Computed values

| compound | space group | theory | result |
|---|---|---|---|
| La5MgIn4 | P4/mmm | r²SCAN | electric field gradient V_zz at Mg 0.84 ×10²¹ V/m²; magnesium electric field gradient (EFG) asymmetry parameter 0.00; modulus of the magnesium nuclear quadrupole coupling e²Qq/h 4.05 MHz; Mg NQR frequency ν_NQR (highest line) 1.21 MHz |
| Ca5MnO6 | C2/m | r2SCAN+U | electric field gradient V_zz at Mn -0.85 ×10²¹ V/m²; manganese electric field gradient (EFG) asymmetry parameter 0.22; modulus of the manganese nuclear quadrupole coupling e²Qq/h 6.75 MHz; Mn NQR frequency ν_NQR (highest line) 2.01 MHz |
| C9H10HoNO9 | P-1 | r2SCAN+rVV10 | electric field gradient V_zz at N -4.05 ×10²¹ V/m²; nitrogen electric field gradient (EFG) asymmetry parameter 0.53; modulus of the nitrogen nuclear quadrupole coupling e²Qq/h 2.00 MHz; N NQR frequency ν_NQR (highest line) 1.77 MHz |
| Sc5SnBi4 | I4/m | r2SCAN+rVV10 | electric field gradient V_zz at Sn 2.09 ×10²¹ V/m²; tin electric field gradient (EFG) asymmetry parameter 0.00; electric field gradient V_zz at Bi 1.71 ×10²¹ V/m²; bismuth electric field gradient (EFG) asymmetry parameter 0.17; modulus of the bismuth nuclear quadrupole coupling e²Qq/h 17.5 MHz; Bi NQR frequency ν_NQR (highest line) 2.91 MHz |
| Mg2Cu3Zn | P6_3/mmc | r²SCAN | electric field gradient V_zz at Mg -0.34 ×10²¹ V/m²; magnesium electric field gradient (EFG) asymmetry parameter 0.00; modulus of the magnesium nuclear quadrupole coupling e²Qq/h 1.62 MHz; Mg NQR frequency ν_NQR (highest line) 0.487 MHz; electric field gradient V_zz at Cu -4.75 ×10²¹ V/m²; copper electric field gradient (EFG) asymmetry parameter 0.52 |
| Mg2In2Bi3 | P-1 | r2SCAN+rVV10 | electric field gradient V_zz at Mg -0.79 ×10²¹ V/m²; magnesium electric field gradient (EFG) asymmetry parameter 0.29; modulus of the magnesium nuclear quadrupole coupling e²Qq/h 3.80 MHz; Mg NQR frequency ν_NQR (highest line) 1.12 MHz; electric field gradient V_zz at In -8.08 ×10²¹ V/m²; indium electric field gradient (EFG) asymmetry parameter 1 |
| ZrCrGe | Pnma | r²SCAN | electric field gradient V_zz at Zr -0.81 ×10²¹ V/m²; zirconium electric field gradient (EFG) asymmetry parameter 0.94; modulus of the zirconium nuclear quadrupole coupling e²Qq/h 3.44 MHz; Zr NQR frequency ν_NQR (highest line) 0.919 MHz; electric field gradient V_zz at Cr -0.43 ×10²¹ V/m²; chromium electric field gradient (EFG) asymmetry parameter 0.77 |
| KBiMgSe3 | P2_1/m | r2SCAN+rVV10 | electric field gradient V_zz at K -0.26 ×10²¹ V/m²; potassium electric field gradient (EFG) asymmetry parameter 0.29; modulus of the potassium nuclear quadrupole coupling e²Qq/h 0.386 MHz; K NQR frequency ν_NQR (highest line) 0.196 MHz; electric field gradient V_zz at Bi -14.3 ×10²¹ V/m²; bismuth electric field gradient (EFG) asymmetry parameter 0.18 |
| Na2HoMoO4(PO4) | Ibca | r²SCAN | electric field gradient V_zz at Na -1.58 ×10²¹ V/m²; sodium electric field gradient (EFG) asymmetry parameter 0.49; modulus of the sodium nuclear quadrupole coupling e²Qq/h 3.98 MHz; Na NQR frequency ν_NQR (highest line) 2.07 MHz; electric field gradient V_zz at Mo -4.73 ×10²¹ V/m²; molybdenum electric field gradient (EFG) asymmetry parameter 0.75 |
| K2CeS3 | C2/m | r2SCAN+rVV10 | electric field gradient V_zz at Ce 3.07 ×10²¹ V/m²; cerium electric field gradient (EFG) asymmetry parameter 0.27 |
| Zn6Ga | R-3 | r²SCAN | electric field gradient V_zz at Zn 6.51 ×10²¹ V/m²; zinc electric field gradient (EFG) asymmetry parameter 0.67; modulus of the zinc nuclear quadrupole coupling e²Qq/h 19.2 MHz; Zn NQR frequency ν_NQR (highest line) 5.37 MHz; electric field gradient V_zz at Ga 3.51 ×10²¹ V/m²; gallium electric field gradient (EFG) asymmetry parameter 0.00 |
| ScZr2 | Cmcm | r²SCAN | electric field gradient V_zz at Sc 2.37 ×10²¹ V/m²; scandium electric field gradient (EFG) asymmetry parameter 0.07; modulus of the scandium nuclear quadrupole coupling e²Qq/h 12.6 MHz; Sc NQR frequency ν_NQR (highest line) 2.70 MHz; electric field gradient V_zz at Zr 5.05 ×10²¹ V/m²; zirconium electric field gradient (EFG) asymmetry parameter 0.31 |
| silver gallium telluride (AgGaTe2) | I-42d | r2SCAN+rVV10 | electric field gradient V_zz at Te -28.5 ×10²¹ V/m²; tellurium electric field gradient (EFG) asymmetry parameter 0.78 |
| K2YNb5O15 | Cmmm | r²SCAN | electric field gradient V_zz at K 1.84 ×10²¹ V/m²; potassium electric field gradient (EFG) asymmetry parameter 0.53; modulus of the potassium nuclear quadrupole coupling e²Qq/h 2.68 MHz; K NQR frequency ν_NQR (highest line) 1.40 MHz; electric field gradient V_zz at Y 9.08 ×10²¹ V/m²; yttrium electric field gradient (EFG) asymmetry parameter 0.43 |
| Co2Sn13 | P-1 | r²SCAN | electric field gradient V_zz at Co -0.39 ×10²¹ V/m²; cobalt electric field gradient (EFG) asymmetry parameter 0.59; modulus of the cobalt nuclear quadrupole coupling e²Qq/h 3.95 MHz; Co NQR frequency ν_NQR (highest line) 0.816 MHz |
| BaFeN3 | Cmcm | r²SCAN | electric field gradient V_zz at Ba -1.29 ×10²¹ V/m²; barium electric field gradient (EFG) asymmetry parameter 0.98; modulus of the barium nuclear quadrupole coupling e²Qq/h 7.34 MHz; Ba NQR frequency ν_NQR (highest line) 4.22 MHz; electric field gradient V_zz at Fe -3.88 ×10²¹ V/m²; iron electric field gradient (EFG) asymmetry parameter 0.01 |
| KRh2P2 | I4/mmm | r²SCAN | electric field gradient V_zz at P -3.48 ×10²¹ V/m²; phosphorus electric field gradient (EFG) asymmetry parameter 0.00 |
| HfPd12Cu6 | R-3 | r²SCAN | electric field gradient V_zz at Hf -3.28 ×10²¹ V/m²; hafnium electric field gradient (EFG) asymmetry parameter 0.00; modulus of the hafnium nuclear quadrupole coupling e²Qq/h 267 MHz; Hf NQR frequency ν_NQR (highest line) 57.2 MHz; electric field gradient V_zz at Cu 0.71 ×10²¹ V/m²; copper electric field gradient (EFG) asymmetry parameter 0.45 |
| Hg2In2ClF | Pmc2_1 | r2SCAN+rVV10 | electric field gradient V_zz at Cl 1.97 ×10²¹ V/m²; chlorine electric field gradient (EFG) asymmetry parameter 0.53; modulus of the chlorine nuclear quadrupole coupling e²Qq/h 3.90 MHz; Cl NQR frequency ν_NQR (highest line) 2.04 MHz; electric field gradient V_zz at F -4.90 ×10²¹ V/m²; fluorine electric field gradient (EFG) asymmetry parameter 0.13 |
| Fe4CoGe2 | R-3m | r²SCAN | electric field gradient V_zz at Co -2.12 ×10²¹ V/m²; cobalt electric field gradient (EFG) asymmetry parameter 0.00; modulus of the cobalt nuclear quadrupole coupling e²Qq/h 21.5 MHz; Co NQR frequency ν_NQR (highest line) 4.61 MHz; electric field gradient V_zz at Ge 4.56 ×10²¹ V/m²; germanium electric field gradient (EFG) asymmetry parameter 0.00 |
| CsNaTiBr6 | P312 | r2SCAN+rVV10 | electric field gradient V_zz at Cs -4.81 ×10²¹ V/m²; cesium electric field gradient (EFG) asymmetry parameter 0.00; modulus of the cesium nuclear quadrupole coupling e²Qq/h 0.399 MHz; Cs NQR frequency ν_NQR (highest line) 0.085 MHz; electric field gradient V_zz at Na 0.24 ×10²¹ V/m²; sodium electric field gradient (EFG) asymmetry parameter 0.00 |
| Y10Bi3Te3 | P-62m | r2SCAN+rVV10 | electric field gradient V_zz at Bi 11.2 ×10²¹ V/m²; bismuth electric field gradient (EFG) asymmetry parameter 0.36; modulus of the bismuth nuclear quadrupole coupling e²Qq/h 114 MHz; Bi NQR frequency ν_NQR (highest line) 18.9 MHz; electric field gradient V_zz at Te 1.34 ×10²¹ V/m²; tellurium electric field gradient (EFG) asymmetry parameter 0.00 |
| Zr4Rh2N | Fd-3m | r²SCAN | electric field gradient V_zz at Rh 3.26 ×10²¹ V/m²; rhodium electric field gradient (EFG) asymmetry parameter 0.00; electric field gradient V_zz at N 0.51 ×10²¹ V/m²; nitrogen electric field gradient (EFG) asymmetry parameter 0.00; modulus of the nitrogen nuclear quadrupole coupling e²Qq/h 0.251 MHz; N NQR frequency ν_NQR (highest line) 0.188 MHz |
| U(PO4)(OH) | Cmce | r2SCAN+U | electric field gradient V_zz at H 4.21 ×10²¹ V/m²; hydrogen electric field gradient (EFG) asymmetry parameter 0.04; modulus of the hydrogen nuclear quadrupole coupling e²Qq/h 0.291 MHz; H NQR frequency ν_NQR (highest line) 0.221 MHz; electric field gradient V_zz at P -2.34 ×10²¹ V/m²; phosphorus electric field gradient (EFG) asymmetry parameter 0.91 |